Q: What does RPBE give for a substitutional tin impurity at the antimony site (Sn_{Sb}) in marcasite-type RuSb2 (space group #58) (1 out of 16)?
A: The theoretical HOMO-LUMO energy gap ΔE_HL is 0.000 eV.

Task: estimate the DFT-PBEsol result for TaMnSi4 (space group #12).
Answer: DOS within ~0.2 eV of E_F 0.307 states/eV per atom, spin polarization around the Fermi energy 0.19 % and max. atomic spin moment m_s 1.010 Bohr magnetons

Task: estimate the DFT-PBE result for a neutral Mg vacancy (site 1 of 2) in Mg2SnGeO6 (space group R3) (40-atom cell).
Answer: net μ_spin per cell 2 Bohr magnetons and max. atomic spin moment m_s 0.312 Bohr magnetons

Task: estimate the MACE-MPA-0+D3(BJ) (machine-learned potential) result for the neutral copper interstitial (Cu_{i}) in HfSSe (space group #156) (36-atom supercell, referenced to the pure elements).
Answer: formation energy 0.2 eV

Q: What does HSEsol give for a (11-20) film of LiGaTe2 (about 11 Å thick (on the ordered crystal's own axes))?
A: The VBM depth below vacuum is 5.8 eV.

Task: estimate the AM05 result for the CoAuCuIn(110) surface (space group #216) (6.4 Å thick) (remark: doubtful).
Answer: surface energy σ 1.5 J/m2

Q: What does PET-OMAD-S+D3(BJ) (machine-learned potential) give for InGaN2 (space group #156)?
A: The formation energy is -0.3 eV atom⁻¹.

Q: What does DFT (LDA) give for a neutral Cu interstitial in FePI (space group Pmn21) (24-atom cell, from the pure elements) (remark: doubtful: it includes the strain energy of another functional's geometry)?
A: The formation energy is 1.2 eV.

Task: estimate the HSEsol result for KTl2Li3I3Br3 (space group #8) (remark: doubtful: it includes the strain energy of another functional's geometry).
Answer: enthalpy of mixing ΔH_mix from the R3m end members TlLiIBr and KLiIBr -0.846 meV per atom

Task: estimate the DFT-PBEsol result for NaLaCd4P4 (space group P2/m).
Answer: directionally averaged hole effective mass (harmonic mean) 0.209 m₀

Q: What does DFT-r2SCAN give for a substitutional aluminum impurity at the cadmium site (Al_{Cd}) in CdZn5STe5 (space group #156) (1 out of 4)?
A: The length of lattice vector a is 4.281 Å, the unit cell dimension c is 21.21 Å, the mean dopant-site bond length (CN = 4) is 2.666 Å and the per-atom volume change ΔV/V_0 is -0.129 %.

Task: estimate the DFT-PBEsol result for ScInGa3AlN6 (space group #8).
Answer: electron band mass 0.20 m₀

Q: What does MACE-MPA-0 (machine-learned potential) give for TaNb5O15 (space group #1)?
A: The Hill shear modulus is 40.04 GPa, the Hill Young's modulus E_H is 103.8 GPa, the highest zone-center phonon frequency of the computed cell is 872.8 cm⁻¹, the enthalpy of mixing ΔH_mix from the Cm end members Ta2O5 and Nb2O5 is -4.118 meV per atom, the Poisson's ratio from the Hill-averaged bulk and shear moduli is 0.296 and the v_L (polycrystal) is 5.164 km/s.

Q: What does DFT-PBE give for the HfZrC2(11-20) surface (space group #166) (5.0 Å thick)?
A: The DOS within ~0.2 eV of E_F is 0.490 states/eV per atom.

Task: estimate the DFT-PBEsol result for ZrTi5N6 (space group #12).
Answer: formation energy -1.9 eV atom⁻¹

Task: estimate the WC result for Rh3Si2 (space group #164).
Answer: DOS within ~0.2 eV of E_F 0.237 states/eV per atom